DFT (r2SCAN) run on BiOsBa2O6 in R-3 finished: cell volume per atom = 15.5 Å³/atom
DFT (LDA) run on AlGa4N2As3 in R3m finished: cell volume per atom = 17.5 Å³/atom
DFT (PBEsol) run on SrCa2Te3 in C2/c finished: formation energy per atom = -1.67 eV atom⁻¹
DFT (PBEsol) run on Ga2In2Au7 in C2/m, at a pressure of 10 GPa (remark: doubtful: the cell's symmetry or starting geometry may have kept it from a lower structure) finished: cell volume per atom = 17.9 Å³/atom